formula; symmetry; system; functional; remark; mean electron mass [m_e]
GdInN₂; R-3m; -; r²SCAN; -; 0.16
CdCl2; R-3m; sheet, 2 layers; r2SCAN+D3(BJ); -; 0.42
WMoS₄; Pmmn; 2D sheet, layer count 2; r2SCAN+rVV10; -; 0.42
Cd₄SSeTe₂; Pmm2; -; LAK; -; 0.13
GeBi₂Te₄; R-3m; 2D sheet, layer count 2; r2SCAN+rVV10; -; 0.12
Sn₂Ge₂SeTe₃; Cm; -; LAK; doubtful; 0.22
GaAlAsSb; R3m; -; LDA; doubtful; 0.09
MgCd₂Zn₃O₆; Cm; -; PBEsol; -; 0.12
Sn3GeO4; I4mm; sheet, 1 layer; TPSS; -; 0.44
W₂MoTe₂S₂Se₂; -; 2D sheet; WC; -; 0.40
AgBP2S6; C2; -; PW91; -; 0.97
Ga₂TeSe; P3m1; 2D sheet, layer count 4; PBE+D4; -; 0.13
BiSbSe₂Te; R3m; -; PBEsol+D3(BJ); doubtful: the gap is so narrow that the bands may be inverted; 0.12
InSbSeTe₂; R3m; 2D sheet, layer count 2; revPBE+D3(BJ); -; 0.30
In₂AlGaN₄; Pm; -; PBE; -; 0.11
cadmium metastannate; C2/m; -; LAK; -; 0.23
As₄SeS₅; Cm; -; PBE+D3(BJ); -; 0.29
Mg₃ZnS₂O₂; Cmmm; -; BLYP+D3; -; 0.32
AuI; P42/ncm; sheet, 3 layers; PBE+D3(BJ); -; 0.65
Pb₂HfTiO₆; I4/m; -; LDA+U; -; 0.27
alpha-MoO3; Pnma; sheet, 2 layers; r2SCAN+rVV10; -; 0.66
3R-tungsten disulphide; -; -; PBE+D3(BJ); -; 0.53
BaSrCa2F8; P2/m; -; PBE; -; 0.53
Zr₄Co₄BiSb₃; P-43m; -; PBE; -; 1.69
W₂SSe₃; P2/m; 2D sheet, 1 layer thick; PBE; -; 0.45
NbCoPb; F-43m; -; PBEsol; -; 1.35
zinc-blende MgSe; F-43m; -; PBEsol; -; 0.19
Cu₄OS; P-43m; -; PBE+U; -; 0.50
Sb₄SeTe₅; Cm; 2D sheet, layer count 2; PBE+D3(BJ); -; 0.10
Na₂ZrMoO₆; R3; -; PBE; doubtful; 0.99
Cu2AgTeS3Cl; Cm; -; PBE; doubtful; 0.42
CsPbI₂Cl; P4/mmm; -; r²SCAN; -; 0.19